(101)-oriented alpha-cristobalite SiO2 with 4.9 Q3 Si-OH surface sites per nm², band of the rock of CH3 bonded to Si (the highest in wavenumber of 3 such; 2 modes per cell) at the reacting site after the step O-H* + SiMe3(OEt) → O-SiMe2(OEt)* + CH4, in-plane cell area of 1.6 nm²
functional: GGA-PBEsol
remark: not checked against measurements; the product may have lower forms
infrared intensity (per cell, field normal to the surface): 29 km/mol

gaseous AlCl2(OiPr), name: dichloro(isopropoxo)aluminium
functional: G0W0@ωB97X-D3(BJ)//ωB97X-D3(BJ)
binding energy of occupied level 1 (counted from the highest, with levels of like energy grouped): 11.1 eV

H2 on NH/Rh(111) at a precoverage of 7.9 NH/nm², in-plane cell area 1.01 nm²
functional: RPBE//rev-vdW-DF2
remark: the same calculation in rev-vdW-DF2 missed its lab check on clean surfaces
adsorption energy (negative if bound): 0.02 eV

monoclinic zirconium dioxide in P21/c, #14, Al–vacancy defect pair (Al_{Zr}–V_{O}), charge 0, spin 1/2, on the O site with 3 Zr at a mean 2.09 Å, about C1 symmetry, nucleus: O with 4 Zr at 2.16 to 2.28 Å, 2.23 Å from the atom with the most spin
functional: HSE
principal ¹⁷O hyperfine value (smallest in size): -5.22 MHz
principal ¹⁷O hyperfine value (middle in size): -5.33 MHz
principal ¹⁷O hyperfine value (largest in size): -9.48 MHz
core-polarization part of the isotropic ¹⁷O hyperfine coupling: 0.79 MHz

gaseous Ti(CH3)2CpCl
functional: ωB97X-D3(BJ)
dipole moment: 2.97 D

zero-bias MIM junction of FE Hf0.5Zr0.5O2(001) (Pca2_1) with W(110) on both sides, 8 cation planes thick, ordered alloy, bcc W strained to fit the film, abrupt single-domain model, polarization counted from cubic fluorite, with 1/2 O added and 1/2 H added for each outermost cation at its top interface, polarized away from the top interface
functional: LDA on r²SCAN+rVV10 geometries
remark: not checked against measurements
out-of-plane electric field in the film (negative if it opposes the polarization): 2.1 MV/cm

the reactant complex of the gas-phase ligand exchange TaH3Cp2 + Al(CH3)3 → TaH3(CH3)Cp + Al(CH3)2Cp, singlet
functional: PBE0-D3(BJ)//ωB97X-D3(BJ)
remark: not checked against measurements
enthalpy at 298 K relative to the separated reactants: -73.9 kJ/mol

rock-salt CaO with 2 Ba for Ca in 16 formula units, one quasi-random cell, stress-free, space group Fmmm
functional: GGA-PBEsol
remark: not checked against measurements
lowest zone-center optical phonon (32-atom cell, no LO-TO splitting): 93 cm-1
highest zone-center optical phonon (32-atom cell, no LO-TO splitting): 501 cm-1

Mo(NH3)P(PF3)4* → Mo(NH3)(PF3)4* + P* on the Mo/N-terminated β-Mo2N(001) surface
functional: harmonic transition-state theory on r²SCAN+rVV10//rev-vdW-DF2
remark: the same calculation in rev-vdW-DF2 missed its lab check on barriers
log10 of the forward rate constant in s⁻¹ (200 °C): 3.5
log10 of the forward rate constant in s⁻¹ (300 °C): 5.1
log10 of the forward rate constant in s⁻¹ (400 °C): 6.3
log10 of the backward rate constant in s⁻¹ (300 °C, per site at unit coverages): 3.7

hydroxylated hexagonal La2O3(0001), with 10.0 OH per nm², O atom (in C5H7O2; bonded to C, and to La of the surface) of reacted acetylacetone (enol) (split into C5H7O2 (on La) and H (on O)), coverage 0.83 per nm²
functional: HSE06 ΔSCF on r²SCAN+rVV10 geometries
remark: its lab check passed, but had no case like this; one of several forms of this termination; the surface is metastable, as it has a lower form; the substrate's O line converged slowly; other products may be lower; a little less sure, as it converged slowly
core-level O 1s binding-energy shift (relative to the substrate's own line): 3.04 eV

SiHCl3* → SiCl3* + H* on Si-terminated C54-TiSi2(111) with preadsorbed CH3 at 8.8 nm⁻², in-plane cell area 1.36 nm²
functional: RPBE//rev-vdW-DF2
remark: the surface itself rearranges; the barrier may be too high, as the path starts above the reactants' lowest state; the layer rearranges into a higher form than its reference, and a lower one may exist; may include a further rebuilding of the surface; a lower path, on which other bonds change too, may exist; the barrier may be too low, as DFT didn't follow the whole path; the reactant is unbound in this method, so this means little
activation barrier from the adsorbed reactant: 1.94 eV

phosphorus (P) in Cmce, #64, black-phosphorus type, lattice parameters a < c < b, tensile strain along [100] with other stresses relaxed
functional: rev-vdW-DF2
true tensile stress (at 15% tensile strain): 13.0 GPa
true tensile stress (at 17.5% tensile strain): 15.1 GPa
true tensile stress (at 20% tensile strain): 16.6 GPa

non-crystalline In–Ga–Zn oxide with [In]:[Ga]:[Zn] = 3:1:1, O atom (bonded to 4 In; 3.14 Å from the defect) at an O vacancy (charge 0; the missing O was bonded to 1 In and 2 Ga; nearest metals In at 1.5 Å, Ga at 1.6 Å, Ga at 2.4 Å, Zn at 2.7 Å and In at 3.4 Å)
functional: r²SCAN
remark: such values missed their lab check; a learned potential made the glass
quadrupole coupling C_Q of ¹⁷O: 1.41 MHz
field-gradient asymmetry η: 0.80

h-BN in P63/mmc, Be on B's site next to a vacancy of N, at the measured lattice, charge -2, atom: Be with 2 N at 1.60 Å and 2 B at 2.10 Å, part of the defect
functional: HSE06 ΔSCF on r²SCAN geometries
remark: such values missed their lab check, which had only other elements
core-level Be 1s binding-energy shift (relative to Be on B's site at charge -1): 0.17 eV

Ti5Si3 in P63/mcm, Nb on Si's site, rich limits set by the pure elements or spontaneous vacancies, ignoring other compounds
functional: optB86b-vdW on r²SCAN geometries
remark: not checked against measurements
solution energy (Ti-rich, Nb from bulk Nb): 1.34 eV
solution energy (Si-rich, Nb from bulk Nb): 3.41 eV

zinc(II) oxide (ZnO), N–Na defect pair (N_{O}–Na_{Zn}), charge +2, spin 1, about C1 symmetry, nucleus: O with 1 N at 1.25 Å, 1 Zn at 2.11 Å and 1 Na at 2.21 Å, 1.25 Å from the atom with the most spin
functional: r²SCAN on HSE06 geometries
remark: in a test radical the isotropic part was over 25% off the all-electron value
isotropic ¹⁷O hyperfine coupling a: -41.4 MHz
axial ¹⁷O hyperfine coupling b (A∥ = a + 2b): 27.6 MHz

amorphous indium zinc oxide with an atomic In:Zn ratio of 1:5, In atom (bonded to 6 O; 3.25 Å from the defect) at interstitial H (charge -1; as H on metal; nearest metals Zn at 1.7 Å, Zn at 1.7 Å, Zn at 2.6 Å, In at 2.6 Å and In at 3.3 Å)
functional: r²SCAN
remark: not checked against measurements; a learned potential made the glass; usually not the lowest form at this charge; without the cell's charged background, about 0.2 eV higher per unit of positive charge; with the core hole its sign may differ
initial-state In 1s binding-energy shift (relative to its element's mean in the defect-free film): -0.64 eV
initial-state In 1s binding-energy shift (relative to the same atom without the defect): 0.12 eV

a single Cu adatom at a B step (with a triangular microfacet) of Re(0001)
functional: RPBE
remark: the same calculation in r2SCAN+rVV10 missed its lab check on barriers
hopping barrier on the upper terrace: 0.138 eV
hopping barrier along the step's foot: 0.389 eV
barrier for descending the step by a hop, from its upper edge: 0.249 eV
Ehrlich-Schwoebel barrier by a hop (descent saddle less terrace saddle): 0.171 eV

m-hafnia, Mg–S defect pair (Mg_{Hf}–S_{O}), defect charge -1, S = 1/2, O position (3 × Hf, d_avg = 2.08 Å), ~C1 point symmetry
functional: HSE
remark: this charge is never the stable one
net spin on all the Hf atoms: 0.04 electrons
net spin on all the Mg atoms: 0.01 electrons
net spin on all the O atoms: 0.46 electrons
net spin on all the S atoms: 0.49 electrons

clean (2×2)-reconstructed GaAs(111)A surface, neutral Sb atom on As's site, A = 1.66 nm² per surface cell
functional: r²SCAN+rVV10
remark: this method missed its lab check
segregation energy from the sixth atomic layer to the second atomic layer (a fourfold site) (negative if favourable): -0.18 eV
segregation energy from the sixth atomic layer to the second atomic layer (a threefold site) (negative if favourable): -0.22 eV
segregation energy from the sixth atomic layer to the fourth atomic layer (negative if favourable): -0.06 eV

one Se atom on free-standing pristine monolayer 1H-WS2, at the transition state for passing through
functional: r²SCAN+rVV10
remark: bonds of the sheet break open; new bonds form within the sheet
distance from the sheet's mid-plane: 0.25 Å
Bader charge of Se: -0.12 e
magnetic moment in the PAW sphere of Se: 0.00 μB
shortest distance from the guest Se to the sheet's S: 2.27 Å
shortest distance from the guest Se to the sheet's W: 2.43 Å
largest displacement of an atom of the sheet: 1.40 Å

cubic yttria, Si–vacancy defect pair (Si_{Y}–V_{O}), +1 charge state, on the yttrium site with 6 oxygen neighbors between 2.25 and 2.33 Å
functional: r²SCAN
Bader charge of O (one atom 2.3 Å from the defect's centre): -1.59 e
Bader charge of O (one atom 2.5 Å from the defect's centre): -1.59 e
Bader charge of O (one atom 2.6 Å from the defect's centre): -1.59 e
Bader charge of O (mean over 2 atoms 2.8 Å from the defect's centre): -1.42 e
Bader charge of Y (one atom 2.9 Å from the defect's centre): 2.15 e
Bader charge of Y (one atom 3.0 Å from the defect's centre): 2.14 e

α-quartz germania in P3121, #152, F–vacancy defect pair (F_{O}–V_{O}), charge 0, spin 1/2, about C1 symmetry, nucleus: O with 2 Ge at 1.73 to 1.78 Å, 1.78 Å from the atom with the most spin, the higher in isotropic coupling's size of 2 such
functional: HSE
remark: this charge is never the stable one
principal ¹⁷O hyperfine value (smallest in size): -46.3 MHz
principal ¹⁷O hyperfine value (middle in size): -46.7 MHz
principal ¹⁷O hyperfine value (largest in size): -83.0 MHz
core-polarization part of the isotropic ¹⁷O hyperfine coupling: 9.15 MHz

β-Si3N4(10-10) (4.5 NH2/nm², 4.5 NH/nm²) after uptake of 3.0 HF/nm², surface area of 1.32 nm² per cell
functional: RPBE//r²SCAN+rVV10
shift of the vacuum level from the unmodified surface (against the potential deep in the slab): 0.08 eV

a-InGaZnO4 (6.9 OH/nm²), band of the bend of OH bonded to Ga and In (one mode per cell) at the reacting site after the step O-H* + O-SiH2(NHtBu)* → (O)2SiH2* + tBuNH2 (earlier: SiH2(NHtBu)2 binds at O-H and loses NHtBu as tBuNH2), in-plane cell area of 1.2 nm²
functional: GGA-PBEsol
remark: such values missed their lab check in r2SCAN+rVV10; one small patch, and a learned potential made the glass; the product may have lower forms
harmonic wavenumber: 924 cm-1

amorphous indium zinc oxide with an atomic In:Zn ratio of 2:1, In atom (with a share of the trapped electrons; neighbours O at 2.18, 2.19, 2.24 and 2.33 Å; nearest metal In at 3.14 Å; 2.86 Å from the defect) at interstitial H (charge -1; as a hydroxyl; nearest metals Zn at 2.3 Å, In at 2.5 Å, In at 2.7 Å, In at 2.8 Å and In at 2.9 Å)
functional: r²SCAN
remark: a learned potential made the glass; it may ionize in a larger cell; metals trap two of the electrons, and in HSE06 such forms are almost never as stable as charge +1
gain of s electrons in the atom's sphere (relative to the same atom without the defect): 0.11

Si-doped layered hexagonal Al0.75Sc0.25N with charge-compensating cation vacancies (Si on 6.25%, vacancies on 2.08% of cation sites), layers held flat, wz (0001) in-plane lattice, ε_∥ = -3%, 1 SQS, Al32Sc12Si3N48
functional: r²SCAN+rVV10
volume per cation site: 19.84 Å³
c/a ratio: 1.514
mean in-plane stress (positive if tensile): -42.5 GPa

alpha-aluminum oxide in R-3c, #167, Al-site Li, charge -1, spin 1/2, about C1 symmetry, nucleus: Al with 6 O at 1.83 to 1.97 Å, 1.87 Å from the atom with the most spin
functional: HSE
remark: the isotropic part lacks core polarization
isotropic ²⁷Al hyperfine coupling a: -24.2 MHz
axial ²⁷Al hyperfine coupling b (A∥ = a + 2b): 1.17 MHz

silicon (Si), Ga–Pt defect pair (Ga_{Si}–Pt_{Si}), most stable geometry for each charge state
functional: r²SCAN
lowest principal value of the elastic dipole (positive if it expands the crystal) (charge +1, Fermi level at the valence band top): 0.0 eV
middle principal value of the elastic dipole (positive if it expands the crystal) (charge +1, Fermi level at the valence band top): 1.5 eV
highest principal value of the elastic dipole (positive if it expands the crystal) (charge +1, Fermi level at the valence band top): 1.5 eV

tetragonal (P42/nmc) Hf0.5Zr0.5O2 with Gd on 12.5% of the cation sites and compensating vacancies on 3.12% of the O sites, clamped to the polar phase's (111) plane at 0% biaxial strain, in its own lowest orientation, one quasi-random Hf14Zr14Gd4O62 cell
functional: r²SCAN
remark: the same calculation in r2SCAN+rVV10 missed its lab check; the tetragonal cell is distorted, and is tetragonal only on average; nearer to cubic than to tetragonal
energy relative to the polar Pca21 film: -15.0 meV per formula unit

intermediate in the aqueous cleavage of the Ge-Si bond of Ge(SiH3)2(OH)-SiH3 (a cluster model of SiGe) by F⁻ with NH4⁺, 3 further explicit waters, etchant at 1 mol/L, its parts already together, direct path with no adduct; at this point: with the bond broken and a new group on the center
functional: ωB97M-V/SMD//B3LYP-D4
intrinsic atomic orbital charge on the central Ge: 0.86 e
intrinsic atomic orbital charge on the leaving Si: -0.25 e
Ge-F Wiberg bond order (new bond): 0.55

gallium interstitial near the heterointerface of an amorphous Al2O3 film on amorphous InGaZn4O7, 4.6 Å inside a-Al2O3 from interface 2, O coordination number 4 (q = +3) and 1 (q = +1)
functional: TASK
remark: one site in one model; includes a wider rearrangement of the stack; the defect moves or rebonds away from this site; not converged with the cell's size; its depth differs with its charge; the same calculation in HSE06 missed its lab check
effective correlation energy U (charge +2): -2.11 eV